Compound & Space group & Theory & Result \\
\hline
Bi2 Tl1 & P6/mmm & r²SCAN+rVV10 & C11 67.4 GPa; C12 51.7 GPa; C13 27.2 GPa; C33 82.7 GPa; C44 10.9 GPa \\
Ir1 Ni1 Ta1 & Cmcm & DFT-r2SCAN & atomic volume 14.7 Å³ per atom \\